Calculated properties

BaIrAl9 in P63/mmc
functional: DFT-r2SCAN
N(EF): 0.36 per eV per atom

CaGdPt2 in P4/mmm
functional: DFT-r2SCAN
N(EF): 0.38 per eV per atom

Li3TiPt4 in I4/mmm
functional: DFT-r2SCAN
N(EF): 0.22 per eV per atom

La2NiPdN in P4/mmm
functional: DFT-r2SCAN
N(EF): 0.63 per eV per atom

triclinic In2Y13 in P-1
functional: DFT-r2SCAN
N(EF): 0.81 per eV per atom

Y3Ni2Cu in P4/mmm
functional: DFT-r2SCAN
N(EF): 0.65 per eV per atom

cubic Pd3CrH in Pm-3m
functional: DFT-r2SCAN
N(EF): 0.58 per eV per atom

tetragonal Ga2CuSc2 in P4/mbm
functional: DFT-r2SCAN
N(EF): 0.60 per eV per atom

Y4SnSb3 in Pm-3m
functional: r²SCAN+rVV10
N(EF): 0.29 per eV per atom

tetragonal MgScY4 in P4/mmm
functional: DFT-r2SCAN
N(EF): 0.98 per eV per atom

hexagonal Fe4LuB in P6/mmm
functional: DFT-r2SCAN
N(EF): 0.36 per eV per atom

Hf4SnC2P in P-6m2
functional: DFT-r2SCAN
N(EF): 0.22 per eV per atom

orthorhombic IrZr2Si2 in Immm
functional: DFT-r2SCAN
N(EF): 0.54 per eV per atom

orthorhombic PdNb2Ta in Cmmm
functional: DFT-r2SCAN
N(EF): 0.81 per eV per atom

Mn2GaC in R-3m
functional: DFT-r2SCAN
N(EF): 0.27 per eV per atom

monoclinic AgSb3S6 in P21/m
functional: DFT-r2SCAN
N(EF): 0.42 per eV per atom

Y6Te5S in C2/m
functional: r²SCAN+rVV10
N(EF): 0.17 per eV per atom

orthorhombic Rh4Sc2GeSi in Amm2
functional: DFT-r2SCAN
N(EF): 0.45 per eV per atom

monoclinic PuAg3F8 in C2/m
functional: r²SCAN+U
N(EF): 0.46 per eV per atom

rhombohedral Ca3SbO6 in R-3
functional: DFT-r2SCAN
N(EF): 0.69 per eV per atom

triclinic Au3Pd2Mg in P-1
functional: DFT-r2SCAN
N(EF): 0.31 per eV per atom

Pt8Ga3Ge in Pm
functional: DFT-r2SCAN
N(EF): 0.32 per eV per atom

Ta3SiC in Cmcm
functional: DFT-r2SCAN
N(EF): 0.40 per eV per atom

Mg4NiIn in C2/c
functional: DFT-r2SCAN
N(EF): 0.39 per eV per atom

LaAc2ThBi4 in P2/m
functional: r²SCAN+rVV10
N(EF): 0.31 per eV per atom

LaRhCuSn2 in P4/nmm
functional: DFT-r2SCAN
N(EF): 0.49 per eV per atom

orthorhombic SnLa12Ge5 in Immm
functional: DFT-r2SCAN
N(EF): 0.69 per eV per atom

orthorhombic Zn2AuMg in Pmmn
functional: DFT-r2SCAN
N(EF): 0.20 per eV per atom

orthorhombic IrHoSi in Pnma
functional: DFT-r2SCAN
N(EF): 0.33 per eV per atom

LaNiRhAs2 in P4/nmm
functional: DFT-r2SCAN
N(EF): 0.27 per eV per atom

trigonal Sc3P2Se in P-3m1
functional: DFT-r2SCAN
N(EF): 0.24 per eV per atom

hexagonal Mn2Hf in P63/mmc
functional: DFT-r2SCAN
N(EF): 0.69 per eV per atom